First-principles data

crystal	space group	system	observed	functional	remark	result
Si	P21/m	at 2 GPa	Si (Fd-3m) at ambient pressure: thermal conductivity 150 W/(m K) (bulk)	DFT (r2SCAN)	doubtful: two programs disagree under PBEsol	mean lattice thermal conductivity at 300 K 59.60 W/(m K); mean lattice thermal conductivity at 300 K with a single isotope of each element 61.80 W/(m K)
Ge1 Nb4 Se4 Si3	I-42m, #121	-	-	optB88-vdW	-	energy of formation -0.56 eV/atom
Fe	Fm-3m	-	Fe (α, bcc, Im-3m): bulk modulus 173 GPa (single crystal, 298 K, derived from measured single-crystal elastic constants)	DFT-LDA	doubtful	bulk modulus 344 GPa
LiScO₂ (lithium scandium oxide)	I4₁/amd, #141	-	-	B3PW91	-	theoretical band gap 5.96 eV
Ge1 Mn2	P6₃/mmc, #194	(0001)-plane biaxial strain: +1%	-	DFT (PBEsol)	-	density of states within about 0.2 eV of the Fermi level 0.927 states/eV per atom; spin polarisation near the Fermi level -17.26 %; largest spin moment on one atom 2.256 μB; energy relative to the unstrained cell 3.173 meV/atom; mean in-plane stress, positive in tension 4.269 GPa
Al5 W1	R-3c, #167	-	-	DFT-LDA	-	energy of formation -0.16 eV/atom
Pb2 Sn2 Te5 Zn1	Imm2, #44	-	-	SevenNet-l3i5 (machine-learned potential)	-	lowest optical phonon at the zone centre (negative if imaginary) -91.20 cm⁻¹
Ca6 Se8 Zr1	Fm-3m, #225	+2.4% biaxial strain in (111), no Poisson relaxation	-	DFT (PBEsol)	-	energy relative to the unstrained cell 9.611 meV/atom; mean in-plane stress, positive in tension 2.319 GPa
Ni1 Rh2 Sc1	P4/mmm, #123	-	-	BEEF-vdW	-	lowest optical phonon at the zone centre (negative if imaginary) 144.2 cm⁻¹
As2 Ga5 N3	R3m, #160	(10-10)-plane biaxial strain: -2%	-	DFT (PBEsol)	without LO-TO splitting	top optical phonon 648 cm-1
B1 Li1 N2 Na2	I4/mmm, #139	-	-	DFT-LDA	-	energy of formation -0.71 eV/atom
Mn2 Si2 Y1	I4/mmm, #139	-	-	DFT (r2SCAN)	-	net moment 0.90 μB/atom